C4H3OsO4P (Cc)
functional: HSE06+D3
mean distance from the Os site to its 4 nearest neighbours: 1.924 Å

OsZr2Si2 (C2/m, monoclinic)
functional: r2SCAN meta-GGA
mean distance from the Os site to its 4 nearest neighbours: 2.393 Å